{"formula": "the Σ3 (22-1)/(001)[1-10] asymmetric tilt grain boundary in L12 Al3Sc", "xc": "r2SCAN + Landauer transport", "remark": "this method missed its lab check on pure metals' clean boundaries", "specific resistance [fΩ m²]": 1.41, "mean electron reflection probability (incident from the (22-1) grain) [%]": 43.5, "mean electron reflection probability (incident from the (001) grain) [%]": 45.6, "Landauer conductance per area [×10¹⁵ S/m²]": 0.3158}
{"formula": "(20-23) twin boundary in WC-type WC", "xc": "r2SCAN + Landauer transport", "remark": "this method missed its lab check on pure metals' clean boundaries", "specific resistance [fΩ m²]": 5.82, "mean electron reflection probability [%]": 60.6, "Landauer conductance per area [×10¹⁵ S/m²]": 0.1042}
{"formula": "the (30-37)[1-210] symmetric tilt grain boundary in hcp Ru", "xc": "r2SCAN + Landauer transport", "remark": "this method missed its lab check; may not be converged", "specific resistance [fΩ m²]": 0.584, "mean electron reflection probability [%]": 50.5, "Landauer conductance per area [×10¹⁵ S/m²]": 0.8658}
{"formula": "the Σ21 (4-21)[11-2] symmetric tilt grain boundary in bcc W", "xc": "PBEsol + SOC + Landauer transport", "remark": "the same calculation in r2SCAN missed its lab check", "specific resistance [fΩ m²]": 1.65, "mean electron reflection probability [%]": 56.5, "Landauer conductance per area [×10¹⁵ S/m²]": 0.3433}